DFT results

PET-MAD-S 1.6 (machine-learned potential) gives ordered PbS₀.₇₅Se₀.₂₅ (space group R-3m) a heat of formation of -0.7 eV/atom. MACE-MPA-0 (machine-learned potential) predicts that AlBN₂ (space group P-6m2) (remark: doubtful: it includes the strain energy of another functional's geometry) has a heat of formation of -0.4 eV/atom. PET-OMat-S (machine-learned potential) predicts that TaTiC₂ (tantalum titanium carbide) (space group P4/mmm) has a heat of formation of -0.8 eV/atom. rev-vdW-DF2 gives Sn2BiTaO6 (space group Pmm2) a heat of formation of -1.8 eV/atom. rev-vdW-DF2 gives TaWSe₄ (tantalum tungsten selenide) (space group P-6m2) a heat of formation of -0.7 eV/atom. r²SCAN predicts that SrCd₂Ge₂ (strontium cadmium germanide) (space group I4/mmm) has a heat of formation of -0.4 eV/atom. PET-OMat-S (machine-learned potential) predicts that Sn2Si3 (space group R3m) has a heat of formation of 0.2 eV/atom. LDA gives ordered In₀.₇₅Ga₀.₂₅N (space group P3m1) (remark: doubtful: it includes the strain energy of another functional's geometry) a heat of formation of -0.5 eV/atom. SevenNet-l3i5 (machine-learned potential) predicts that BaCaNb2O6 (space group P4/mmm) has a heat of formation of -2.7 eV/atom. revPBE predicts that MgZnGe₂O₆ (space group Cm) (remark: doubtful: it includes the strain energy of another functional's geometry) has a heat of formation of -1.6 eV/atom. PET-OMat-S (machine-learned potential) predicts that Pd₃PtNiSi₅ (palladium platinum nickel silicide) (space group P4mm) has a heat of formation of -0.3 eV/atom. PET-OMat-S (machine-learned potential) gives CdHgTe2 (space group P3m1) a heat of formation of -0.3 eV/atom. LDA gives Li₆CSe (space group P-6m2) (remark: doubtful: it includes the strain energy of another functional's geometry) a heat of formation of -0.3 eV/atom. PBE+U gives RbCoF₄ (rubidium cobalt fluoride) (space group Amm2) a heat of formation of -2.5 eV/atom. PBE predicts that intermetallic CoAg₂Al₂ (space group R-3m) (FM) has a heat of formation of -0.1 eV/atom. r²SCAN predicts that LaLuO₃ (lanthanum lutetium oxide) (space group P3m1) has a heat of formation of -3.7 eV/atom. PBEsol gives Ti₃TlC (titanium thallium carbide) (space group Pm-3m) a heat of formation of -0.5 eV/atom. MACE-MPA-0 (machine-learned potential) gives AsAl₃B₄N₈ (space group Pmm2) (remark: doubtful: it includes the strain energy of another functional's geometry) a heat of formation of -0.5 eV/atom. TPSS gives Hf₂ZrO₆ (hafnium zirconium oxide) (space group P-3m1) (remark: doubtful: it includes the strain energy of another functional's geometry) a heat of formation of -3.5 eV/atom. PBEsol gives RuCoSi4 (space group R-3m) a heat of formation of -0.4 eV/atom. SevenNet-l3i5 (machine-learned potential) predicts that Si₂N₂O (space group Imm2) has a heat of formation of -1.6 eV/atom. As measured, Si2N2O (sinoite, Cmc21) has a formation enthalpy of -925 kJ/mol (298.15 K). PET-MAD-S 1.6 (machine-learned potential) predicts that BaHfS3 (space group P3m1) has a heat of formation of -1.8 eV/atom. PBE gives intermetallic PtZnSn₂ (space group P-3m1) a heat of formation of -0.3 eV/atom. SCAN gives TaWCN (space group Cm) (remark: doubtful: it includes the strain energy of another functional's geometry) a heat of formation of -0.6 eV/atom. PBE+U predicts that intermetallic Li₂Gd₃Au₇Sn₂ (space group Pnnm) has a heat of formation of -0.6 eV/atom. optB88-vdW predicts that SnZn₄SSe₄ (space group C2/m) has a heat of formation of -0.5 eV/atom. MACE-MPA-0 (machine-learned potential) gives C15 TaCo₂ (space group Fd-3m) a heat of formation of -0.2 eV/atom. PBE predicts that ordered In₀.₅Ga₀.₅As (space group P3m1) (remark: doubtful: it includes the strain energy of another functional's geometry) has a heat of formation of -0.2 eV/atom. MACE-MPA-0 (machine-learned potential) predicts that ordered W₀.₅Mo₀.₅N (space group C2/m) has a heat of formation of -0.3 eV/atom. rev-vdW-DF2 predicts that PbWSe₄ (lead tungsten selenide) (space group P2/m) has a heat of formation of -0.2 eV/atom. SCAN gives HfZr2TiO8 (space group Cm) (remark: doubtful: it includes the strain energy of another functional's geometry) a heat of formation of -3.7 eV/atom. PBE gives HfSi5N8 (space group Pm) a heat of formation of -1.0 eV/atom.